compound	space group	method	result
Cd6Hg2Se5Te3	P3m1	GGA-PBEsol	volume per atom 30.6 Å^3/atom
Sc2Co4SnGe	P4/nmm	HISS	calculated VBM–CBM gap 0.00 eV